Relaxed structures from a DFT study of a free-standing 0.82 nm diameter [001] nanowire of TiSi (Pnma); 18 atoms per repeat

They can include metastable forms, forms that only their symmetry keeps from distorting, and reference structures, such as a clean host or a free molecule. Many lattices were held, and may come from another functional.

A wire (9 Si and 9 Ti atoms, spin-polarized), relaxed in r2SCAN:
18
Lattice="4.9922 0 0 0 18.5 0 0 -9.25 16.0215" pbc="T F F"
Ti 0.528 4.625 4.662
Si 3.071 4.625 5.22
Si 1.791 2.715 5.768
Si 1.791 6.536 5.768
Ti 4.379 2.927 6.744
Ti 4.379 6.323 6.744
Ti 1.919 1.235 7.728
Ti 1.849 4.625 7.683
Ti 1.919 8.015 7.728
Si 4.37 0.922 8.368
Si 4.37 8.328 8.368
Si 4.379 4.625 8.594
Si 0.644 2.648 9.331
Si 0.644 6.602 9.331
Ti 3.077 2.882 9.81
Ti 3.077 6.367 9.81
Ti 0.703 4.625 10.89
Si 3.172 4.625 11.647
